[r²SCAN] hexagonal YbZnSn (101̄0) surface (space group P6₃mc, No. 186), 4.0 Å thick film (remark: doubtful): density of states within about 0.2 eV of the Fermi level = 2.370 states/eV per atom
[r²SCAN] Sc6IrAs2 (space group P-62m), (10-10) surface, 19.0 Å film: density of states within about 0.2 eV of the Fermi level = 1.037 states/eV per atom